First-principles data

Crystal & Symmetry & Case & Theory & Result \\
\hline
ordered Ge$_{0.125}$Si$_{0.875}$ & Amm2, no. 38 & (100)-plane biaxial strain: -0.5% & GGA-PBEsol & longest distance from Si to its first shell of neighbours 2.388 Å \\
C$_{2}$N$_{3}$Nb$_{5}$ & R$\bar{3}$m, no. 166 & - & SevenNet-l3i5 (machine-learned potential) & bulk modulus 272 GPa \\